* orthorhombic LiAgPuO4 (Imma): DFT (r2SCAN) E(VB) − E(VB−1) in the spin channel of the valence-band maximum 0.08 eV
* Na2RhTeO6 (R3): DFT (r2SCAN) E(VB) − E(VB−1) in the spin channel of the valence-band maximum 0.01 eV
* C10H14Cl2CoN2O2 (P-1): r²SCAN+rVV10 E(VB) − E(VB−1) in the spin channel of the valence-band maximum 0.10 eV
* Pb2CoTeO6 (P-1): r²SCAN+U E(VB) − E(VB−1) in the spin channel of the valence-band maximum 0.01 eV